Calculated properties

compound & space group & system & theory & electron affinity [eV] \\
\hline
SrLi$_{2}$AsH & Cmcm, No. 63 & (100) facet, 6.3-Å-thick slab & r²SCAN & 2.27 \\